{"compound": "F6NaPdTl2", "space_group": "#139", "system": "(100) face, 11.9 Å thick film", "method": "DFT-r2SCAN", "surface energy σ [J m⁻²]": 0.4}
{"compound": "CrV7", "space_group": "#139", "system": "(100) face, 8.3 Å thick film", "method": "vdW-DF-C09", "remark": "doubtful: it includes the strain energy of another functional's geometry", "surface energy σ [J m⁻²]": 3.1}
{"compound": "GaNi4Ta", "space_group": "#12", "system": "(100) face, 8.5 Å thick film", "method": "r2SCAN+rVV10", "remark": "doubtful: it includes the strain energy of another functional's geometry", "surface energy σ [J m⁻²]": 2.3}
{"compound": "scheelite-type scandium orthovanadate", "space_group": "#88", "system": "(001) face, 10.6 Å thick film", "method": "SevenNet-0+D3(BJ) (machine-learned potential)", "surface energy σ [J m⁻²]": 0.7}